Simulation summary

Within DFT (r2SCAN), Fe2S4Sn (space group I4) is found to have a largest atomic moment of 3.25 μB, a magnetisation of 0.00 T and a lead of parallel spins over the best other order of -581 meV per magnetic atom.

Co3O8V2 (space group Cmce) was studied in r²SCAN+U+rVV10, where its largest atomic moment equals 2.58 μB, its magnetisation equals 0.74 T and its lead of parallel spins over the best other order equals 2 meV per magnetic atom.

Pt3Y7 (space group P63mc) was studied in DFT (r2SCAN), where its largest atomic moment equals 0.21 μB, its magnetisation equals 0.11 T, its size of the spin polarisation at Fermi level equals 24 % and its lead of parallel spins over the best other order equals 8 meV per magnetic atom.

Within r²SCAN+U+rVV10, MnO3Sc (space group Cc) is found to have a largest atomic moment of 3.36 μB, a magnetisation of 0.86 T and a lead of parallel spins over the best other order of 12 meV per magnetic atom. Experiment gives MnO3Sc (hexagonal, P63cm) an ordered moment of 4 μB (for Mn, 4.2 K, approximate).